DFT results

We ran r²SCAN on δ-WN and found that its theoretical density is 16.13 g/cc, its energy above the convex hull of competing phases is 326 meV/atom, its E_coh is 6.53 eV per atom and its density of states at the Fermi level is 0.49 per eV per atom. In the lab, WN (P-6m2) shows a density of 15940 kg/m³ (hexagonal).
We ran r2SCAN+rVV10 on PbTb2Te4 (space group P2/m) and found that its theoretical density is 6.91 g/cc and its energy above the convex hull of competing phases is 35 meV/atom.
We ran r²SCAN on tetragonal Ni₄Co₅ (space group I4/mmm) and found that its theoretical density is 9.22 g/cc, its energy above the convex hull of competing phases is 24 meV/atom, its E_coh is 4.69 eV per atom and its density of states at the Fermi level is 0.87 per eV per atom.
We ran r²SCAN on cubic Ge₃Sb₄O₁₂ (space group I4̄3d) and found that its theoretical density is 5.07 g/cc, its energy above the convex hull of competing phases is 8 meV/atom and its E_coh is 4.54 eV per atom.
We ran r2SCAN+U on Tl2VO3 (space group Cmc21) and found that its theoretical density is 7.33 g/cc and its energy above the convex hull of competing phases is 106 meV/atom.
When monoclinic InSc₃S₆ (space group C2/c) is calculated with r²SCAN, the theoretical density is 3.35 g/cc, the energy above the convex hull of competing phases is 44 meV/atom and the E_coh is 5.00 eV per atom.
We ran r²SCAN on tetragonal Zn₂LiRbO₃ (space group P4₂/mnm) and found that its theoretical density is 4.96 g/cc, its energy above the convex hull of competing phases is -14 meV/atom and its E_coh is 3.65 eV per atom.
When monoclinic GaSBr₇ (space group Pc) is calculated with r²SCAN, the theoretical density is 3.51 g/cc, the energy above the convex hull of competing phases is -25 meV/atom and the E_coh is 2.14 eV per atom.
We ran r²SCAN on α-MnSrO₃ (space group P6₃/mmc) and found that its theoretical density is 5.46 g/cc, its energy above the convex hull of competing phases is -34 meV/atom and its E_coh is 5.34 eV per atom.
We ran r²SCAN on orthorhombic CuLuO₃ (space group Pnma) and found that its theoretical density is 8.80 g/cc, its energy above the convex hull of competing phases is 47 meV/atom and its E_coh is 5.59 eV per atom.
When orthorhombic Bi₃Sc₄Te (space group Cmmm) is calculated with r2SCAN+rVV10, the theoretical density is 7.36 g/cc, the energy above the convex hull of competing phases is 13 meV/atom, the E_coh is 4.36 eV per atom and the density of states at the Fermi level is 0.31 per eV per atom.
We ran r²SCAN on cubic AuCu₄Tb (space group F4̄3m) and found that its theoretical density is 11.50 g/cc, its energy above the convex hull of competing phases is -22 meV/atom and its density of states at the Fermi level is 0.51 per eV per atom.
We ran r2SCAN+rVV10 on monoclinic OsIn₃₆Te₁₇Se₁₈ (space group Cm) and found that its theoretical density is 5.75 g/cc, its energy above the convex hull of competing phases is 81 meV/atom, its E_coh is 3.16 eV per atom and its density of states at the Fermi level is 0.00 per eV per atom.
When SrMg4Pd2 (space group P42/mnm) is calculated with r²SCAN, the theoretical density is 4.31 g/cc, the energy above the convex hull of competing phases is 5 meV/atom, the E_coh is 2.88 eV per atom and the density of states at the Fermi level is 0.46 per eV per atom.
When rhombohedral ordered Cd₀.₈Zn₀.₂S (space group R3m) is calculated with r2SCAN+rVV10, the theoretical density is 4.70 g/cc, the energy above the convex hull of competing phases is 24 meV/atom and the E_coh is 3.04 eV per atom.
When orthorhombic CuRh₃Pr₄ (space group Pmm2) is calculated with r2SCAN+rVV10, the theoretical density is 8.40 g/cc, the energy above the convex hull of competing phases is -2 meV/atom and the density of states at the Fermi level is 0.64 per eV per atom.
When cubic W₂Zr (space group Fd3̄m) is calculated with r²SCAN, the theoretical density is 13.71 g/cc, the energy above the convex hull of competing phases is -140 meV/atom and the density of states at the Fermi level is 0.39 per eV per atom. Experimentally, it has a density of 14.31 g/cm³ (Cu2Mg type).
We ran r²SCAN on tetragonal OsV₇ (space group I4/mmm) and found that its theoretical density is 8.58 g/cc, its energy above the convex hull of competing phases is -4 meV/atom, its E_coh is 5.33 eV per atom and its density of states at the Fermi level is 1.02 per eV per atom.
We ran rev-vdW-DF2 on trigonal BiTe (space group P3̄m1) and found that its theoretical density is 8.01 g/cc, its energy above the convex hull of competing phases is 4 meV/atom and its density of states at the Fermi level is 0.03 per eV per atom. In experiments on it, the density is 8.16 g/cm³ (tsumoite, measured specific gravity).
When monoclinic GaZn₂Ba₃ (space group C2/c) is calculated with PBEsol, the theoretical density is 5.20 g/cc, the energy above the convex hull of competing phases is 12 meV/atom and the density of states at the Fermi level is 0.69 per eV per atom.
When Ir2Al3 (space group I4/mmm) is calculated with r²SCAN, the theoretical density is 11.14 g/cc, the energy above the convex hull of competing phases is 105 meV/atom, the E_coh is 5.84 eV per atom and the density of states at the Fermi level is 0.43 per eV per atom.
When monoclinic ordered Cu₂Hg₀.₁₂₅Cd₀.₈₇₅SiS₄ (space group Cm) is calculated with HSE06, the theoretical density is 4.33 g/cc and the energy above the convex hull of competing phases is 0 meV/atom.
When tetragonal AgLuS₂ (space group I4₁/amd) is calculated with r2SCAN+rVV10, the theoretical density is 6.99 g/cc, the energy above the convex hull of competing phases is 19 meV/atom and the E_coh is 4.98 eV per atom.
We ran r2SCAN+rVV10 on shandite-type SnInCo₃S₂ and found that its theoretical density is 7.41 g/cc, its energy above the convex hull of competing phases is 14 meV/atom and its E_coh is 4.25 eV per atom.
We ran r²SCAN on KZn4P3 (space group R-3m) and found that its theoretical density is 4.11 g/cc, its energy above the convex hull of competing phases is -8 meV/atom and its E_coh is 2.52 eV per atom.
When triclinic Ti₇Nb₈C₁₆Bi (space group P1̄) is calculated with r²SCAN, the theoretical density is 6.90 g/cc, the energy above the convex hull of competing phases is 222 meV/atom, the E_coh is 7.07 eV per atom and the density of states at the Fermi level is 0.31 per eV per atom.
When cubic Nb₂Ca₂O₇ (space group Fd3̄m) is calculated with r2SCAN+rVV10, the theoretical density is 4.45 g/cc, the energy above the convex hull of competing phases is 41 meV/atom and the E_coh is 6.64 eV per atom. Experiment gives Nb2Ca2O7 (phase not stated) a density of 4.39 g/cm³.
We ran r2SCAN+U on rhombohedral SnCoF₆ (space group R3̄) and found that its theoretical density is 4.51 g/cc and its energy above the convex hull of competing phases is -73 meV/atom.
When Sc2MoO6 (space group P321) is calculated with r²SCAN, the theoretical density is 4.48 g/cc, the energy above the convex hull of competing phases is 32 meV/atom and the E_coh is 6.47 eV per atom.
When tetragonal ZnPd₃ (space group I4/mmm) is calculated with r²SCAN, the theoretical density is 10.96 g/cc, the energy above the convex hull of competing phases is 24 meV/atom, the E_coh is 3.77 eV per atom and the density of states at the Fermi level is 0.57 per eV per atom.
We ran r2SCAN+U on monoclinic CaMn₃P₄O₁₄ (space group P2₁/c) and found that its theoretical density is 3.51 g/cc and its energy above the convex hull of competing phases is 10 meV/atom.
We ran r²SCAN on tetragonal Ga₂Cu₂Pa (space group I4/mmm) and found that its theoretical density is 9.93 g/cc, its energy above the convex hull of competing phases is 7 meV/atom, its E_coh is 4.27 eV per atom and its density of states at the Fermi level is 0.54 per eV per atom.